Simulation summary

Within LAK on r2SCAN+rVV10 geometries, 2H-MoS2 (P63/mmc) with Se on 1% of the S sites (3.7×10²⁰ cm⁻³) (bulk layered crystal, periodic array of neutral dopants, at the undoped r2SCAN+rVV10 lattice, no spin-orbit coupling) (remark: not checked against measurements) is found to have an E_K − Ec in the undoped host of 0.038 eV and a doping-induced change in the K conduction-valley energy relative to the CBM of 0.009 eV.